{"formula": "initially clean Ge(100)-p(2×2) (asymmetric dimers) with 4.7 F/nm² added", "case": "recoil ejection of GeF from the surface, single 6.046 eV recoil event, entire GeF fragment knocked perpendicularly away from the surface, initially held by 3 Ge–Ge bonds with its Ge atom 1.64 Å lower than the highest atom, lateral cell area 1.28 nm², 0 K", "xc": "r2SCAN molecular dynamics", "GeF kinetic energy perpendicular to the surface at 165.71 fs [eV]": 0.77, "GeF kinetic energy perpendicular to the surface at 208.21 fs [eV]": 0.58}